With r²SCAN+rVV10, we obtain for NH3 adsorbed on AlN(0001), with OH on three in four of the top Al atoms and H2O on the rest (coverage 1.00 per nm², intact) (remark: the slab has an unscreened polarization field; the surface is metastable, as it has a lower form; at best metastable, as a reacted form is lower in r2SCAN+rVV10) a shortest O-H···N hydrogen bond length, from surface H to acceptor N of 1.70 Å and a largest change in d(N–H) from the free to the adsorbed molecule of 0.003 Å.
Calculations on ion-pair production in the gas phase (e + GeOF → GeF⁺ + O⁻ + e) with CCSD(T)//ωB97X-D3(BJ) (remark: not checked against measurements) yield a 0 K thermochemical threshold energy of 10.14 eV.
With HISS, we obtain for O_i in a-In-Ga-Zn-O (In:Ga:Zn = 1:1:2) (at a site where it rests at charge 0 as a peroxide ion, with O bonded to Ga at 1.90 Å, In at 2.47 Å, and O bonded to Ga at 1.89 Å, Zn at 2.03 Å) (remark: a learned potential made the glass; not checked against measurements, and a related check on crystals missed; one site in one model; includes a lasting rearrangement of the glass) a transition level (0/2−) below Ec of 1.21 eV and a transition level (0/2−) above Ev of 2.26 eV.
Calculations on an O atom (bonded to 1 Ga and 2 Zn; 1.78 Å from the defect) at interstitial H (charge +1; as a hydroxyl; nearest metals Ga at 2.4 Å, Zn at 2.6 Å, In at 2.6 Å, Ga at 2.7 Å and Zn at 2.9 Å) in amorphous In-Ga-Zn oxide (In:Ga:Zn = 1:3:2) with r²SCAN (remark: not checked against measurements; a learned potential made the glass; without the cell's charged background, about 0.2 eV higher per unit of positive charge; with the core hole its sign may differ) yield an initial-state O 1s binding energy relative to the average for oxygen in the defect-free film of -0.08 eV and an O 1s binding energy shift without final-state effects, relative to the same atom in the absence of the defect of 0.11 eV.
With LAK + defect scattering theory, we obtain for interstitial O in Cu2Al3 [P-3m1] (remark: not checked against measurements) an isotropic average of the dilute-limit defect resistivity per at.% of 20.3 μΩ cm per at.%.
Calculations on SiH3N(CH3)2 dissociation into N(CH3)2 and SiH3 on the Si-terminated (011) surface of IrSi (lattice axes b < a < c) with RPBE//rev-vdW-DF2 (remark: a pose with a barely broken bond is lower; it probably has a faster way to split; only an estimate, as no saddle converged) yield a forward barrier Ea,fwd, referenced to the adsorbed reactant of 0.20 eV.
With RPBE-D3//r²SCAN+rVV10, we obtain for BF3 adsorbed on Si(100)-(2×1), with one OH and one H on each dimer, and every OH on the same side of the row (coverage 0.85 per nm², intact) (remark: not checked against measurements) an adsorption energy E_ads (negative = exothermic) of -0.59 eV.
Calculations on a Zn atom (bonded to 5 O at 2.03 to 2.12 Å) in amorphous oxide of In and Zn in the atomic ratio 1:5 (defect-free, quenched sample 1) with LAK on r²SCAN geometries (remark: such values missed their lab check; a learned potential made the glass) yield an electric quadrupole interaction constant C_Q(⁶⁷Zn) of 10.3 MHz.
With binary-encounter-Bethe (BEB) theory on Hartree-Fock orbitals with an ωB97M-V threshold, we obtain for gaseous NbFCl (name: chlorofluoroniobium) (remark: not checked against measurements; Hartree-Fock's electronic state may differ from DFT's) a peak electron-impact total ionization cross section (TICS) of 8.59 Å² and an electron energy at the peak of the ionisation cross section of 76 eV.
Calculations on the loss of one H atom from adsorbed NH3 to the Mo(110) surface, leaving NH2* and H*, at a (CH3)3CN precoverage of 1.7 per nm² (1.75 nm² cell) with optB88-vdW//rev-vdW-DF2 (remark: not checked against measurements) yield a ΔE_rxn (species adsorbed separately) of -0.98 eV.
Calculations on fluorine substituted for oxygen at the head-to-tail 90° (101) domain boundary in tetragonal PbTiO3 (charge +1, defect at (0, 0.5, 0.5) of the non-polar parent's cell, one defect per 89 Å² of wall) with LDA on r²SCAN+rVV10 geometries (remark: not checked against measurements; the periodic cell distorts the wall's potential step; uncorrected for its images' field, which can attract the wall) yield an energy of attraction between the defect and the domain wall (negative if they repel) of 0.038 eV and an absolute energy difference between the two domains of 0.058 eV.
Calculations on the reaction Ru(dmbd)(CO)* → Ru(dmbd)* + CO* on Ru(10-15) (dmbd: 2,3-dimethylbutadiene) with rev-vdW-DF2 yield a r(Ru···C) of the scissile bond in the transition structure of 2.84 Å, a ν_imag of the transition state (magnitude, slab frozen) of 122 cm^-1, a Q_ads^TS (Bader, net) of -0.57 e and an E_ZPE(TS) − E_ZPE(IS) of -0.02 eV.